Simulation summary

cubic AlAg4Y [F-43m, no. 216] / SCAN+rVV10 / ΔEf -0.20 eV atom⁻¹
Ca5Se4Te [I4/m], -2% biaxial strain in the (001) plane / r2SCAN+D3(BJ)-ATM / lowest optical-branch frequency at the BZ center (negative for an imaginary mode) 76.94 cm^-1 / mean high-frequency relative permittivity 5.387 / direction-averaged n(0) 2.321 / linear birefringence (e-ray index minus o-ray index) -0.015